DFT results

We ran SevenNet-0 (machine-learned potential) on Pt₂Co₇Y₃ [R-3m] and found that its bulk modulus is 123 GPa.